DFT-r2SCAN run on As4SeS4 (C2/c) finished: net spin moment = 0.0 Bohr magnetons per atom
DFT-PBEsol run on tetragonal Sc₂Y₂Ge₂C (#139) finished: net spin moment = 0.0 Bohr magnetons per atom
DFT-r2SCAN run on orthorhombic Ag₃Pd₂Sr (#65) finished: net spin moment = 0.0 Bohr magnetons per atom
DFT-r2SCAN run on orthorhombic HgCsAs (#63) finished: net spin moment = 0.0 Bohr magnetons per atom
r2SCAN+rVV10 run on BaMn2P2 (I4/mmm) finished: net spin moment = 0.0 Bohr magnetons per atom
DFT-r2SCAN run on cubic PdLi₃H₄ (#221) finished: net spin moment = 0.0 Bohr magnetons per atom
DFT-r2SCAN run on Tl3(BH4)Br2 (P3m1) finished: net spin moment = 0.0 Bohr magnetons per atom
r2SCAN+rVV10 run on skippenite (Bi₂TeSe₂) finished: net spin moment = 0.0 Bohr magnetons per atom
DFT-PBEsol run on tetragonal Au₂V₃LiH₄ (#123) finished: net spin moment = 0.0 Bohr magnetons per atom
DFT-r2SCAN run on Ta3W2Ir (P-3m1) finished: net spin moment = 0.0 Bohr magnetons per atom
DFT-r2SCAN run on wurtzstannite CdCu₂GeS₄ finished: net spin moment = 0.0 Bohr magnetons per atom
DFT-r2SCAN run on orthorhombic FeTaSb (#62) finished: net spin moment = 0.0 Bohr magnetons per atom
DFT-HSE06 run on orthorhombic Cu₂GeS₃ (#44) finished: net spin moment = 0.0 Bohr magnetons per atom
DFT-r2SCAN run on tetragonal ScRbH₄ (#123) finished: net spin moment = 0.0 Bohr magnetons per atom
DFT-r2SCAN run on UTiV2O10 (C2/c) finished: net spin moment = 0.0 Bohr magnetons per atom
rev-vdW-DF2 run on Sb2Se2S (R-3m) finished: net spin moment = 0.0 Bohr magnetons per atom
DFT-r2SCAN run on monoclinic Ti₃LaSrRbO₉ (#8) finished: net spin moment = 0.0 Bohr magnetons per atom
r2SCAN+rVV10 run on tetragonal PtBiBr (#129) finished: net spin moment = 0.0 Bohr magnetons per atom
DFT-r2SCAN run on monoclinic ScHg₂NaO₄ (#10) finished: net spin moment = 0.0 Bohr magnetons per atom
r2SCAN+rVV10 run on tetragonal AlKAs₂ (#136) finished: net spin moment = 0.0 Bohr magnetons per atom
r2SCAN+D4 run on trigonal ordered Hf₀.₅Ti₀.₅S₂ (#164) finished: net spin moment = 0.0 Bohr magnetons per atom
r2SCAN+rVV10 run on ScI2Cl (Immm) finished: net spin moment = 0.0 Bohr magnetons per atom
DFT-r2SCAN run on cubic Pd₄LaNa (#216) finished: net spin moment = 0.0 Bohr magnetons per atom
vdW-DF-cx run on tetragonal BiIn (#129) finished: net spin moment = 0.0 Bohr magnetons per atom